* Cl dopant at the O site of amorphous In-Ga-O with cation ratio In:Ga = 3:1: DD-PBE0 (remark: a learned potential made the glass; not checked against measurements; the sites that gave a value needn't be typical) standard deviation over sites of the reaction energy of filling the O vacancy (from ½Cl2, charge 0 when empty and +1 when filled, Fermi level at the conduction band minimum) 0.34 eV
* N dopant at the O site of amorphous In-Zn-O with cation ratio In:Zn = 1:3: HISS (remark: a learned potential made the glass; not checked against measurements, and a related check on crystals missed; the sites that gave a value needn't be typical) standard deviation over sites of the reaction energy of filling the O vacancy (from ½N2, charge 0 when empty and -1 when filled, Fermi level at the conduction band minimum) 0.57 eV, standard deviation over sites of the reaction energy of filling the O vacancy (from ½N2, charge +2 when empty and -1 when filled, Fermi level at the conduction band minimum) 0.80 eV
* N_O defect in amorphous InGaZnO$_{4}$ with a low mass density of 5.24 g cm⁻³: hybrid DFT (HSE06) (remark: a learned potential made the glass; not checked against measurements, and a related check on crystals missed) standard deviation over sites of the reaction energy of filling the O vacancy (from ½N2, charge 0 when empty and -1 when filled, Fermi level at the conduction band minimum) 0.55 eV, standard deviation over sites of the reaction energy of filling the O vacancy (from ½N2, charge +2 when empty and -1 when filled, Fermi level at the conduction band minimum) 0.57 eV
* Cl on O's site in amorphous In-Zn oxide (In:Zn = 2:1): HISS (remark: a learned potential made the glass; not checked against measurements; the sites that gave a value needn't be typical) standard deviation over sites of the reaction energy of filling the O vacancy (from ½Cl2, charge 0 when empty and +1 when filled, Fermi level at the conduction band minimum) 0.38 eV
* F dopant at the O site of amorphous Ga-Zn-O with cation ratio Ga:Zn = 1:5: DD-PBE0 (remark: a learned potential made the glass; not checked against measurements) standard deviation over sites of the reaction energy of filling the O vacancy (from ½F2, charge 0 when empty and +1 when filled, Fermi level at the conduction band minimum) 0.21 eV, standard deviation over sites of the reaction energy of filling the O vacancy (from ½F2, charge +2 when empty and +1 when filled, Fermi level at the conduction band minimum) 0.52 eV
* Cl on O's site in amorphous In-Ga-Zn oxide (In:Ga:Zn = 3:1:1): DD-PBE0 (remark: a learned potential made the glass; not checked against measurements) standard deviation over sites of the reaction energy of filling the O vacancy (from ½Cl2, charge 0 when empty and +1 when filled, Fermi level at the conduction band minimum) 0.63 eV, standard deviation over sites of the reaction energy of filling the O vacancy (from ½Cl2, charge +2 when empty and +1 when filled, Fermi level at the conduction band minimum) 0.57 eV
* nitrogen substituting for oxygen in amorphous Ga$_{2}$O$_{3}$: HSE06 (relaxed in HSE06) (remark: a learned potential made the glass; not checked against measurements, and a related check on crystals missed) standard deviation over sites of the reaction energy of filling the O vacancy (from ½N2, charge 0 when empty and -1 when filled, Fermi level at the conduction band minimum) 0.48 eV, standard deviation over sites of the reaction energy of filling the O vacancy (from ½N2, charge +2 when empty and -1 when filled, Fermi level at the conduction band minimum) 0.80 eV
* O-site F dopant in amorphous InGaZnO (In/Ga/Zn = 2/3/1): DD-PBE0 (remark: a learned potential made the glass; not checked against measurements) standard deviation over sites of the reaction energy of filling the O vacancy (from ½F2, charge 0 when empty and +1 when filled, Fermi level at the conduction band minimum) 0.50 eV, standard deviation over sites of the reaction energy of filling the O vacancy (from ½F2, charge +2 when empty and +1 when filled, Fermi level at the conduction band minimum) 0.49 eV
* Cl dopant at the O site of amorphous In-Zn-O with cation ratio In:Zn = 1:2: HSE06 (relaxed in HSE06) (remark: a learned potential made the glass; not checked against measurements; the sites that gave a value needn't be typical) standard deviation over sites of the reaction energy of filling the O vacancy (from ½Cl2, charge 0 when empty and +1 when filled, Fermi level at the conduction band minimum) 0.46 eV, standard deviation over sites of the reaction energy of filling the O vacancy (from ½Cl2, charge +2 when empty and +1 when filled, Fermi level at the conduction band minimum) 0.62 eV
* O-site F dopant in amorphous InGaZnO (In/Ga/Zn = 3/1/2): hybrid DFT (HSE06) (remark: a learned potential made the glass; not checked against measurements; the sites that gave a value needn't be typical) standard deviation over sites of the reaction energy of filling the O vacancy (from ½F2, charge 0 when empty and +1 when filled, Fermi level at the conduction band minimum) 0.51 eV, standard deviation over sites of the reaction energy of filling the O vacancy (from ½F2, charge +2 when empty and +1 when filled, Fermi level at the conduction band minimum) 0.52 eV
* N on O's site in amorphous In-Ga-Zn oxide (In:Ga:Zn = 5:1:3): HSE06 (relaxed in HSE06) (remark: a learned potential made the glass; not checked against measurements, and a related check on crystals missed; the sites that gave a value needn't be typical) standard deviation over sites of the reaction energy of filling the O vacancy (from ½N2, charge +2 when empty and -1 when filled, Fermi level at the conduction band minimum) 0.88 eV
* Cl dopant at the O site of amorphous In-Ga-O with cation ratio In:Ga = 1:1: DFT (r2SCAN) (remark: a learned potential made the glass; not checked against measurements) standard deviation over sites of the reaction energy of filling the O vacancy (from ½Cl2, charge +2 when empty and +1 when filled, Fermi level at the conduction band minimum) 0.71 eV
* F on O's site in amorphous In-Ga-Zn oxide (In:Ga:Zn = 10:1:1): DFT (r2SCAN) (remark: a learned potential made the glass; not checked against measurements; the sites that gave a value needn't be typical) standard deviation over sites of the reaction energy of filling the O vacancy (from ½F2, charge 0 when empty and +1 when filled, Fermi level at the conduction band minimum) 0.41 eV
* O-site N dopant in amorphous InGaZnO (In/Ga/Zn = 4/2/3): hybrid DFT (HSE06) (remark: a learned potential made the glass; not checked against measurements, and a related check on crystals missed) standard deviation over sites of the reaction energy of filling the O vacancy (from ½N2, charge 0 when empty and -1 when filled, Fermi level at the conduction band minimum) 0.68 eV
* O-site F dopant in amorphous InGaZnO (In/Ga/Zn = 2/1/3): DFT (r2SCAN) (remark: a learned potential made the glass; not checked against measurements; the sites that gave a value needn't be typical) standard deviation over sites of the reaction energy of filling the O vacancy (from ½F2, charge +2 when empty and +1 when filled, Fermi level at the conduction band minimum) 0.42 eV
* O-site F dopant in amorphous InGaZnO (In/Ga/Zn = 1/4/1): DFT (r2SCAN) (remark: a learned potential made the glass; not checked against measurements) standard deviation over sites of the reaction energy of filling the O vacancy (from ½F2, charge 0 when empty and +1 when filled, Fermi level at the conduction band minimum) 0.46 eV, standard deviation over sites of the reaction energy of filling the O vacancy (from ½F2, charge +2 when empty and +1 when filled, Fermi level at the conduction band minimum) 0.47 eV